## low-density amorphous InGaZnO₄ (5.53 g/cm³), O atom (bonded to 1 In and 2 Ga; 2.86 Å from the defect) at interstitial H (charge -1; as a hydroxyl; nearest metals In at 2.6 Å, Ga at 2.6 Å, Ga at 3.1 Å, In at 3.3 Å and Ga at 3.4 Å)
r²SCAN results
remark: such values missed their lab check; a learned potential made the glass; metals trap two of the electrons, and in HSE06 such forms are almost never as stable as charge +1
¹⁷O QCC (C_Q): 6.00 MHz
EFG asymmetry parameter η: 0.18

## a-Ga-Zn-O (cation ratio Ga:Zn = 2:1), O atom (bonded to 3 Ga; 3.09 Å from the defect) at an O vacancy (charge +2; the missing O was bonded to 3 Ga; nearest metals Ga at 2.0 Å, Ga at 2.2 Å, Ga at 2.4 Å, Zn at 3.1 Å and Ga at 3.1 Å)
r²SCAN results
remark: such values missed their lab check; a learned potential made the glass
¹⁷O QCC (C_Q): 6.08 MHz
EFG asymmetry parameter η: 0.39

## a-In-Ga-O (cation ratio In:Ga = 1:2), O atom (bonded to 3 Ga; 2.44 Å from the defect) at an O vacancy holding two H (charge +2; as one H on metal and a hydroxyl; the missing O was bonded to 4 Ga; nearest metals Ga at 1.8 Å, Ga at 2.0 Å, Ga at 2.2 Å, Ga at 2.2 Å and Ga at 3.3 Å)
r²SCAN results
remark: such values missed their lab check; a learned potential made the glass
¹⁷O QCC (C_Q): 5.41 MHz
EFG asymmetry parameter η: 0.12

## amorphous In-Ga-Zn oxide (In:Ga:Zn = 3:2:1), O atom (bonded to 1 In and 2 Ga; to 2 In and 1 Ga without the defect; 1.73 Å from the defect) at interstitial H (charge -1; as a hydroxyl; nearest metals Ga at 2.4 Å, Zn at 2.6 Å, In at 2.7 Å, Ga at 2.8 Å and In at 2.9 Å)
LAK on r2SCAN geometries results
remark: such values missed their lab check; a learned potential made the glass; it may ionize in a larger cell; metals trap two of the electrons, and in HSE06 such forms are almost never as stable as charge +1
¹⁷O QCC (C_Q): -2.73 MHz